DFT results

## amorphous SiO$_2$ with 4.1 OH/nm², benzoic acid adsorbed, 1.45 nm² cell, gas at 10 Pa
transition-state theory on ωB97M-V//r²SCAN+rVV10 results
remark: not checked against measurements; one patch of a glass that a learned potential made; the slab has a lower form
log10 θ$_{mol}$,eq (fractional, non-reactive) at 250 °C: -2.2

## amorphous Si$_3$N$_4$ film surface with NH$_2$ and NH site densities of 4.3 and 4.3 nm⁻², respectively, HfCl4 adsorbed on a full inhibitor layer of hexafluoroacetylacetone (enol) (bound by Hhfac + NH2* → C5HO2F6* + NH3; 1.7 per nm²), 1.16 nm² cell, gas at 10 Pa
transition-state theory on r²SCAN+rVV10 results
remark: not checked against measurements; one patch of a glass that a learned potential made; the slab has a lower form; with estimated vibrations
log10 θ$_{mol}$,eq (fractional, non-reactive) at 250 °C: -5.9